{"formula": "monoclinic zirconium oxide", "case": "manganese on the zirconium site (Mn(Zr)), charge 0, spin 3/2, about C1 symmetry, nucleus: O with 1 Mn at 1.84 Å and 2 Zr at 2.10 to 2.18 Å, 1.84 Å from the atom with the most spin", "xc": "PBEsol on HSE06 geometries", "isotropic hyperfine interaction with the oxygen-17 nucleus [MHz]": 0.32, "¹⁷O dipolar hyperfine coupling T (A∥ = a_iso + 2T) [MHz]": 4.08, "¹⁷O NQCC [MHz]": -3.88, "N↑ − N↓ in the atom's Voronoi cell [electrons]": 0.071}
{"formula": "tetragonal (P42/nmc) HfO2 co-doped with 6.25 at.% Ba and 12.5 at.% Nb (cation basis)", "case": "0 GPa, Hf26Nb4Ba2O64 quasirandom supercell, single configuration", "xc": "r2SCAN+rVV10", "remark": "the tetragonal cell is distorted, and is tetragonal only on average", "density (ρ) [g/cm³]": 9.433}
{"formula": "amorphous InGaZnO4 quenched at 3 K/ps", "case": "O atom (bonded to 1 In, 1 Ga and 1 Zn; to 1 In, 1 Ga and 2 Zn without the defect; 3.56 Å from the defect) at interstitial H (charge +1; as a hydroxyl; nearest metals Zn at 2.3 Å, Zn at 2.4 Å, Zn at 2.5 Å, Ga at 2.6 Å and In at 2.9 Å)", "xc": "HSE06 on r2SCAN geometries", "remark": "such values missed their lab check; a learned potential made the glass; includes a lasting rearrangement of the glass", "¹⁷O C_Q [MHz]": 4.76}
{"formula": "RhSi", "sg": "Pnma", "case": "interstitial Os", "xc": "PBEsol on r2SCAN geometries", "remark": "not checked against measurements; it pushes an atom of Rh off its site", "Os defect formation energy (reference: elemental bulk Os) [eV]": 3.72}
{"formula": "α-cristobalite SiO2(101) with a single-silanol density of 4.9 nm⁻²", "case": "band of the O-H stretch of weakly hydrogen-bonded OH bonded to Si (the lower in wavenumber of 2 such; 4 modes per cell), supercell cross-section 1.6 nm²", "xc": "HSE06-D3(BJ)", "remark": "not checked against measurements", "infrared band strength per cell for out-of-plane polarisation [km/mol]": 92}
{"formula": "isolated Re adatom on fully H-terminated diamond(111), one H per top C atom", "xc": "rev-vdW-DF2", "remark": "the same calculation in r2SCAN+rVV10 missed its lab check on barriers; it may desorb before it hops; the adatom is metastable, as it's lower once it enters or rearranges the surface; it may sink or react before it hops; it has partly or wholly broken a bond of the surface; assumes that the spin changes freely along the path", "surface migration energy by the hopping mechanism, easiest direction [eV]": 0.863}
{"formula": "amorphous In-Ga-Zn oxide (In:Ga:Zn = 2:1:2)", "case": "O atom (bonded to 2 In and 1 Ga at 1.84 to 2.18 Å), defect-free, quenched sample 5", "xc": "r2SCAN with semicore states", "remark": "such values missed their lab check; a learned potential made the glass", "¹⁷O C_Q [MHz]": 4.87}
{"formula": "N_O defect near the interface of SiO2 with the polar faces of Al0.25Ga0.75N", "case": "2.2 Å on the a-SiO2 side of interface 1, Al0.25Ga0.75N(0001) metal face, site bonded to 2 Si atoms", "xc": "TASK", "remark": "one site in one model; includes a wider rearrangement of the stack; the same calculation in HSE06 missed its lab check", "+2/+1 trap level above the Al0.25Ga0.75N valence band edge [eV]": 0.26, "0/-1 trap level above the Al0.25Ga0.75N valence band edge [eV]": 0.38}
{"formula": "amorphous Ga-Zn oxide (Ga:Zn = 1:1)", "case": "O atom (bonded to 2 Ga and 1 Zn; 2.62 Å from the defect) at interstitial H (charge -1; as a hydroxyl; nearest metals Zn at 2.5 Å, Zn at 2.6 Å, Zn at 3.0 Å, Ga at 3.0 Å and Zn at 3.2 Å)", "xc": "HSE06 on r2SCAN geometries", "remark": "such values missed their lab check; a learned potential made the glass; metals trap two of the electrons", "¹⁷O C_Q [MHz]": 5.46}
{"formula": "Pca2₁ Hf0.5Zr0.5O2 with Y on 6.25% and Ta on 6.25% of the cation sites", "case": "0% biaxially strained (001) film, disorder represented by a single Hf14Zr14Y2Ta2O64 SQS, concerted polarization flip along the tetragonal pathway", "xc": "r2SCAN meta-GGA", "remark": "the same calculation in r2SCAN+rVV10 missed its lab check; real films switch at far lower fields", "intrinsic coercive field for forward switching, from the steepest slope of the energy path [MV/cm]": 14.5, "intrinsic coercive field from the maximum slope of the switching path, backward [MV/cm]": 11.1}
{"formula": "H-saturated Si0.5Ge0.5(100)-(2×1) with one H per dimerized surface atom", "case": "band of the Ge-H stretch of GeH bonded to Ge and two Si (one mode per cell) at the reacting site after the step Si-H* + Hf(NEtMe)4 → Si-Hf(NEtMe)3* + HNEtMe, supercell cross-section 1.2 nm²", "xc": "rev-vdW-DF2", "remark": "not checked against measurements; one random arrangement of the alloy; the product may have lower forms", "infrared band strength per cell for out-of-plane polarisation [km/mol]": 26}
{"formula": "bixbyite indium sesquioxide", "sg": "Ia-3, no. 206", "case": "magnesium–silicon complex (Mg(In)–Si(In)), charge 0, C1 symmetry, local vibrational mode: the 2nd highest of 6 found about its light atoms, mainly a stretch of O-Si", "xc": "r2SCAN meta-GGA", "remark": "the structure may be metastable in r2SCAN; further local modes may be missing", "mode kinetic energy fraction on O at 1.69 Å from the defect Si atom (higher value of 2 such neighbors)": 0.53, "proportion of the vibrational mode's kinetic energy localised on the silicon of the defect": 0.20, "fractional contribution to the mode's kinetic energy from the smaller contributor of 2 oxygen atoms 1.69 Å from the defect's silicon": 0.17, "mode kinetic energy fraction on O at 1.67 Å from the defect's Si": 0.04, "angle between ⟨110⟩ and the displacement of the defect Si atom [degrees]": 12}
{"formula": "otherwise H-covered Ge(001)-2×1", "case": "reaction I* + H* → HI(g) (recombinative desorption) at the two atoms of one dimer (Ge-I and Sn-H), 2.56 nm² cell", "xc": "transition-state theory on HSE06-D3(BJ)//r2SCAN+rVV10 with a ωB97M-V cluster correction", "remark": "r2SCAN+rVV10 missed its lab check on barriers; the products lie above the transition state", "common logarithm of the reaction rate constant over the barrier (s⁻¹) at T = 300 °C": -1.4, "common logarithm of the reaction rate constant over the barrier (s⁻¹) at T = 400 °C": 0.8, "common logarithm of the reaction rate constant over the barrier (s⁻¹) at T = 500 °C": 2.5}
{"formula": "one Y atom on free-standing monolayer 1T-HfSe2 with two Se vacancies, one in each face and as close as they can be", "case": "at the transition state for passing through", "xc": "r2SCAN+rVV10", "distance from the sheet's mid-plane [Å]": 0.80, "electrons lost by Y according to Bader charge analysis [e]": 1.67, "shortest yttrium–selenium distance [Å]": 2.69, "shortest yttrium–hafnium distance [Å]": 3.29, "sheet deformation energy [eV]": 2.12}
{"formula": "(0001) surface of β-Si3N4 bearing 6.0 NH2 and 6.0 NH per square nanometer", "case": "band of the N-H stretch of hydrogen-bonded NH2 bonded to Si (the lower in wavenumber of 2 such; one mode per cell) at the reacting site after the step N-HfCl(NH2)2* + NH3 → N-Hf(NH2)3* + HCl (earlier: HfCl4 binds at N-H and loses Cl as HCl, then NH3 replaces the grafted group's Cl with NH2, releasing HCl (twice)), supercell cross-section 1.5 nm²", "xc": "GGA-PBEsol", "remark": "the product may have lower forms", "average bond length for the stretching mode [Å]": 1.046}
{"formula": "amorphous multicomponent oxide with In, Ga and Zn cations in a mole ratio of 1:4:1", "case": "Ga atom (bonded to 4 O at 1.84 to 1.89 Å) (the lower in coupling of 2 such), sample 3, generated by quenching, no defect introduced", "xc": "LAK on r2SCAN geometries", "remark": "such values missed their lab check; a learned potential made the glass", "⁷¹Ga NMR quadrupolar coupling parameter C_Q [MHz]": 10.1}